Calculated properties

PBEsol gives a neutral tellurium antisite on the cadmium site in sphalerite-type CdTe (32-atom cell) an average outward movement of the atoms coordinating the defect site of 0.170 Å and a displacement d_max of the most displaced host atom of 0.290 Å.
HSEsol predicts that WVS2Se2 (space group #156) has a largest atomic spin magnetic moment of 1.023 μB.
PBEsol gives the (100) surface of PtNiSi2 (space group Pmn21) (5.2 Å film) a DOS near E_F (about ±0.2 eV) of 0.443 states/eV per atom.
LDA predicts that HfTe2 (space group #186) (remark: doubtful: it includes the strain energy of another functional's geometry) has an enthalpy of formation of -0.80 eV atom⁻¹.
PBEsol gives a (11-20)-oriented Ta2BP surface (space group #166) (5.0 Å film) a DOS near E_F (about ±0.2 eV) of 0.603 states/eV per atom.
optB88-vdW predicts that a neutral missing silicon atom (next to 6 Co, 1 Ni and 6 Si) in Co3NiSi4 (space group #146) (32-atom cell) (remark: doubtful: the average over energy may be far from the value at the Fermi level itself, and can even change the other way) has a DOS near E_F (about ±0.4 eV) of 0.349 states/eV per atom.
HSE06@PBE gives a (11-20)-oriented YAlO3 surface (space group #167) (8.0 Å film) an electron affinity χ of 2.17 eV.
PBEsol gives the (11-20) surface of YAl2Si2 (space group P-3m1) (8.4 Å film) a surface energy σ of 1.25 J/m^2.